DFT results

Formula  System  Theory  Remark  Adsorption energy, negative when adsorption is favourable [eV]
SiH4 adsorbed on dried amorphous SiO2, with strained, exposed Si and 1.4 free OH per nm²  coverage 0.69 per nm², intact  RPA@PBEsol//r²SCAN+rVV10  not checked against measurements; one small patch, and a learned potential made the glass; the surface is metastable, as it has a lower form; at best metastable, as a reacted form is lower in r2SCAN+rVV10  -0.16